According to r2SCAN meta-GGA, BeMg3Te4 (space group Cm) (-1.5% uniaxial strain along [010]) has a maximum distance from Mg to its first-shell neighbors of 2.853 Å and an average transverse strain of 0.407 %. At the r2SCAN meta-GGA level, Mg3Zn3S2Te3Se (space group Cm) (uniaxial strain ∥ [010]: -1%) shows a maximum distance from Mg to its first-shell neighbors of 2.787 Å and an average transverse strain of 0.303 %. At the HSE06 hybrid DFT level, Mg2Zn3CdS2Se4 (space group P1) shows a maximum distance from Mg to its first-shell neighbors of 2.596 Å. At the r2SCAN meta-GGA level, MgHgSn2As3P (space group P1) (+0.75% biaxial strain in the (001) plane) shows a maximum distance from Mg to its first-shell neighbors of 2.631 Å and a lattice strain Δd/d_0 of the (001) planes of -0.881 %. According to r2SCAN meta-GGA, CaMg2CdO4 (space group Cmmm) has a maximum distance from Mg to its first-shell neighbors of 2.269 Å. At the r2SCAN meta-GGA level, BaMg2O3 (space group Immm) (at 4 GPa) shows a maximum distance from Mg to its first-shell neighbors of 2.080 Å and a change in cell volume of -3.105 %. According to r2SCAN meta-GGA, Mg2HgZnTe4 (space group Pmm2) (biaxial ε_∥ = +1.6%, (100) plane) has a maximum distance from Mg to its first-shell neighbors of 2.824 Å and a lattice strain Δd/d_0 of the (100) planes of -1.271 %. According to r2SCAN meta-GGA, Mg3CdSSeTe2 (space group Cm) (at 3 GPa) has a maximum distance from Mg to its first-shell neighbors of 2.714 Å and a change in cell volume of -5.724 %. At the r2SCAN meta-GGA level, Co2RhNi3Mg6 (space group Immm) (biaxial ε_∥ = -1%, (001) plane) shows a maximum distance from Mg to its first-shell neighbors of 2.635 Å and a lattice strain Δd/d_0 of the (001) planes of 0.568 %. According to r2SCAN meta-GGA, MgTaCo2 (space group P4/mmm) (biaxial ε_∥ = +1.6%, (001) plane) (remark: doubtful) has a maximum distance from Mg to its first-shell neighbors of 3.088 Å. According to r2SCAN meta-GGA, MgZnO2 (space group Pmn2_1) (biaxial ε_∥ = -0.8%, (001) plane) has a maximum distance from Mg to its first-shell neighbors of 1.986 Å and a lattice strain Δd/d_0 of the (001) planes of 1.131 %. At the r2SCAN meta-GGA level, Mg3ZnCd (space group Imm2) (at 0.5 GPa) shows a maximum distance from Mg to its first-shell neighbors of 3.357 Å and a change in cell volume of -1.009 %.